Simulation summary

| compound | symmetry | theory | remark | result | lab value |
|---|---|---|---|---|---|
| In4Al2P3As3 | Cm | PET-OMat-S+D3(BJ) (machine-learned potential) | - | G_VRH 31.28 GPa; Young's modulus E in the Hill approximation 80.79 GPa; Γ-point frequency of the computational cell's topmost phonon branch 406.3 cm⁻¹; Poisson's ratio (Voigt–Reuss–Hill average) 0.291; hardness (Vickers, empirical estimate) 4.724 GPa; longitudinal wave velocity of the polycrystalline aggregate 4.806 km/s | - |
| Ta2WMo2 | Fmmm | PET-OMAD-S (machine-learned potential) | - | G_VRH 72.43 GPa; Young's modulus E in the Hill approximation 196.5 GPa; Poisson's ratio (Voigt–Reuss–Hill average) 0.357; longitudinal wave velocity of the polycrystalline aggregate 4.648 km/s; transverse wave speed c_T in a polycrystalline solid 2.193 km/s; Θ_D (elastic) 290.0 K | - |
| In2Al5AsSb4P2 | Cm | PET-MAD-S 1.6 (machine-learned potential) | - | G_VRH 30.49 GPa; Young's modulus E in the Hill approximation 77.62 GPa; Γ-point frequency of the computational cell's topmost phonon branch 397.8 cm⁻¹; enthalpy of mixing ΔH_mix from the P1 end members In2Al5AsSb6 and In2Al5AsP6 42.83 meV per atom; Poisson's ratio (Voigt–Reuss–Hill average) 0.273; hardness (Vickers, empirical estimate) 4.605 GPa | - |
| W2MoSi6 | Fmmm | MACE-MPA-0 (machine-learned potential) | - | G_VRH 192.5 GPa; Young's modulus E in the Hill approximation 472.2 GPa | - |
| Ga3AlPSb3 | Cm | DFT (PBE) | doubtful | G_VRH 30.65 GPa; Young's modulus E in the Hill approximation 76.27 GPa; Poisson's ratio (Voigt–Reuss–Hill average) 0.244; hardness (Vickers, empirical estimate) 4.628 GPa | - |
| AuCuAl4 | I422 | PET-OMat-S (machine-learned potential) | - | G_VRH 19.58 GPa; Young's modulus E in the Hill approximation 55.07 GPa; single-crystal elastic constant C11 135.5 GPa; single-crystal elastic constant C12 84.63 GPa; single-crystal elastic constant C13 75.30 GPa; single-crystal elastic constant C33 138.6 GPa | - |
| Al7GaP2As6 | Imm2 | PET-OMAD-S (machine-learned potential) | - | G_VRH 37.23 GPa; Young's modulus E in the Hill approximation 94.90 GPa; Γ-point frequency of the computational cell's topmost phonon branch 396.2 cm⁻¹; enthalpy of mixing ΔH_mix from the Amm2 end members Ga4PAs3 and Al4PAs3 3.612 meV per atom | - |
| Cr12CdHgGe2 | Fm-3 | PET-OMat-S (machine-learned potential) | - | G_VRH 76.34 GPa; Young's modulus E in the Hill approximation 202.0 GPa; Γ-point frequency of the computational cell's topmost phonon branch 365.6 cm⁻¹; enthalpy of mixing ΔH_mix from the Pm-3 end members Cr6CdGe and Cr6HgGe -0.629 meV per atom; Poisson's ratio (Voigt–Reuss–Hill average) 0.323; longitudinal wave velocity of the polycrystalline aggregate 5.801 km/s | - |
| HfTi3Si8 | C222 | PET-OMat-S (machine-learned potential) | - | G_VRH 98.83 GPa; Young's modulus E in the Hill approximation 238.3 GPa; Γ-point frequency of the computational cell's topmost phonon branch 406.4 cm⁻¹; enthalpy of mixing ΔH_mix from the Fddd end members TiSi2 and HfSi2 14.25 meV per atom | - |
| FeNiSi2 | Pmn21 | DFT (PBEsol) | - | G_VRH 122.0 GPa; Young's modulus E in the Hill approximation 305.7 GPa; Poisson's ratio (Voigt–Reuss–Hill average) 0.253; longitudinal wave velocity of the polycrystalline aggregate 7.731 km/s; transverse wave speed c_T in a polycrystalline solid 4.448 km/s; Θ_D (elastic) 651.7 K | - |
| Sc4In3AlN8 | Cm | PET-MAD-S 1.6+D3(BJ) (machine-learned potential) | - | G_VRH 138.5 GPa; Young's modulus E in the Hill approximation 340.3 GPa; Poisson's ratio (Voigt–Reuss–Hill average) 0.228; longitudinal wave velocity of the polycrystalline aggregate 8.019 km/s; transverse wave speed c_T in a polycrystalline solid 4.758 km/s; Θ_D (elastic) 700.0 K | - |
| diamond (C) | - | PET-OMat-S (machine-learned potential) | - | G_VRH 493.2 GPa; Young's modulus E in the Hill approximation 1066 GPa; single-crystal elastic constant C11 1000 GPa; single-crystal elastic constant C12 136.3 GPa; single-crystal elastic constant C44 538.9 GPa; Poisson's ratio (Voigt–Reuss–Hill average) 0.081 | shear modulus = 534 GPa (diamond, natural diamond), Young's modulus = 1141 GPa (diamond, natural diamond), C11 = 1076 GPa (diamond, 300 K), C12 = 125 GPa (cubic, single crystal), C44 = 576 GPa (diamond, 300 K), Poisson's ratio = 0.07 (diamond, 298 K) |
| CuAu-ordered Ga2SbAs | P-4m2 | DFT (PBEsol) | - | G_VRH 35.20 GPa; Young's modulus E in the Hill approximation 88.25 GPa; enthalpy of mixing ΔH_mix from the F-43m end members GaAs and GaSb 31.09 meV per atom; longitudinal wave velocity of the polycrystalline aggregate 4.420 km/s; transverse wave speed c_T in a polycrystalline solid 2.540 km/s; Θ_D (elastic) 285.1 K | - |
| Cd2Zn2SeTe3 | Pmm2 | PET-OMAD-S+D3(BJ) (machine-learned potential) | - | G_VRH 17.67 GPa; Young's modulus E in the Hill approximation 47.62 GPa | - |
| Sn4S5Te3 | R3m | MACE-MPA-0 (machine-learned potential) | - | G_VRH 15.50 GPa; Young's modulus E in the Hill approximation 39.29 GPa; single-crystal elastic constant C11 53.41 GPa; single-crystal elastic constant C12 22.23 GPa; single-crystal elastic constant C13 14.63 GPa; single-crystal elastic constant C33 45.70 GPa | - |
| ZrHf5C2N4 | C2/m | PET-MAD-S 1.6 (machine-learned potential) | - | G_VRH 154.3 GPa; Young's modulus E in the Hill approximation 373.0 GPa; Γ-point frequency of the computational cell's topmost phonon branch 599.2 cm⁻¹; enthalpy of mixing ΔH_mix from the C2/m end members ZrHf5N6 and ZrHf5C6 -56.20 meV per atom; Poisson's ratio (Voigt–Reuss–Hill average) 0.209; longitudinal wave velocity of the polycrystalline aggregate 5.857 km/s | - |